DFT results

- W3Ta4 (space group R3m, no. 160): r2SCAN+rVV10 density of states within about 0.2 eV of the Fermi level 0.847 states/eV per atom
- KCu2Se2 (space group I4/mmm): PBEsol density of states within about 0.2 eV of the Fermi level 0.510 states/eV per atom, Drude plasma energy (mean over directions) 2.724 eV, Drude plasma energy (in the basal plane) 3.210 eV, Drude plasma energy (along c) 1.285 eV, resistivity times mean free path, ρλ (mean over directions) 24.12 10⁻¹⁶ Ω m², resistivity times mean free path, ρλ (in the basal plane) 17.55 10⁻¹⁶ Ω m²
- InP (space group P-6m2, no. 187): RPBE density of states within about 0.2 eV of the Fermi level 0.501 states/eV per atom, mean Fermi velocity 8.182 10⁵ m/s, energy relative to the zinc blende structure 446.8 meV/atom
- RhCoIr2 (space group C2/m, no. 12): r2SCAN (remark: not the ground state) density of states within about 0.2 eV of the Fermi level 0.932 states/eV per atom, mean Fermi velocity 4.294 10⁵ m/s, spin polarisation near the Fermi level -15.08 %, largest spin moment on one atom 2.014 μB
- Sr2CrReO6 (space group Fm-3m): PBE+U (remark: doubtful) density of states within about 0.2 eV of the Fermi level 0.267 states/eV per atom, spin polarisation near the Fermi level -100 %, largest spin moment on one atom 2.682 μB
- Fe4CoPdNi2 (space group P4/mmm, no. 123): PBE density of states within about 0.2 eV of the Fermi level 1.174 states/eV per atom, spin polarisation near the Fermi level -77.37 %, largest spin moment on one atom 2.821 μB
- TiMo3N4 (space group P2/m), -0.8% biaxial strain in the (100) plane: r2SCAN density of states within about 0.2 eV of the Fermi level 0.427 states/eV per atom, energy relative to the unstrained cell 2.967 meV/atom, mean in-plane stress, positive in tension -5.939 GPa
- Cd2SeTe (space group Amm2, no. 38): MS2 density of states within about 0.2 eV of the Fermi level 0.152 states/eV per atom, mean Fermi velocity 4.125 10⁵ m/s
- ZrTiSi4 (space group F222, no. 22), +2% [001] uniaxial strain: r2SCAN density of states within about 0.2 eV of the Fermi level 0.335 states/eV per atom
- cubic V3Si: PBEsol density of states within about 0.2 eV of the Fermi level 1.528 states/eV per atom
- Cd2STe (space group P4/mmm, no. 123): PBE density of states within about 0.2 eV of the Fermi level 0.199 states/eV per atom, mean Fermi velocity 5.511 10⁵ m/s
- Fe2Pt3Ni3 (space group P4mm, no. 99), -1% [001] uniaxial strain: revTPSS density of states within about 0.2 eV of the Fermi level 0.811 states/eV per atom, spin polarisation near the Fermi level -51.97 %, largest spin moment on one atom 3.096 μB
- WGe2 (space group I4/mmm, no. 139), pressurized to 1.5 GPa: PW91 density of states within about 0.2 eV of the Fermi level 0.274 states/eV per atom, mean Fermi velocity 4.630 10⁵ m/s
- hexagonal Ta2N (space group P-31m, no. 162): PBEsol density of states within about 0.2 eV of the Fermi level 0.348 states/eV per atom
- rutile VO2 (space group P42/mnm), -0.5% biaxial strain in the (001) plane: PBE (remark: doubtful) density of states within about 0.2 eV of the Fermi level 0.897 states/eV per atom
- MoSiC2 (space group P-4m2, no. 115): WC density of states within about 0.2 eV of the Fermi level 0.669 states/eV per atom, mean Fermi velocity 3.913 10⁵ m/s